{"formula": "HfGe2(010)/GaSb(100)", "xc": "r2SCAN+rVV10", "shortest distance across the interface [Å]": 2.73, "interfacial dipole [eV]": -0.35}
{"formula": "Y3Si5 contact on GaP(110)", "xc": "r2SCAN", "interfacial energy [J/m2]": 0.52}
{"formula": "Er3Si5 contact on Si(001), with segregated Sn", "xc": "r2SCAN with HSE06 band edges", "remark": "this method failed its lab check; 4f levels left out", "barrier height ΦBn [eV]": 0.31, "barrier height ΦBp [eV]": 0.80}
{"formula": "vertical SnSe2/Sb2Te2Se heterostructure of monolayers", "xc": "r2SCAN+rVV10 with HSE06 band edges", "remark": "unreliable, as it has next to no gap", "conduction band offset of SnSe2 with respect to Sb2Te2Se [eV]": -0.459}
{"formula": "Os(0001) on top of wurtzite-structured AlN(10−10)", "xc": "r2SCAN+rVV10 with HSE06 band edges", "barrier height ΦBn [eV]": 3.35}
{"formula": "In(101)/RbGeI3(110)", "xc": "r2SCAN+rVV10", "shortest distance across the interface [Å]": 2.83, "interfacial dipole [eV]": -0.58}
{"formula": "hexagonal CdS(10-10)/Nd2O2Se(0001)", "xc": "r2SCAN+rVV10", "ideal work of separation [J/m2]": 0.93, "shortest distance across the interface [Å]": 2.26, "interfacial dipole [eV]": 1.48}
{"formula": "crystalline Au on amorphous ZrO2 with 7 O/nm² between them", "xc": "r2SCAN with HSE06 band edges", "remark": "a learned potential made the glass; doubtful", "barrier height ΦBp [eV]": 1.154}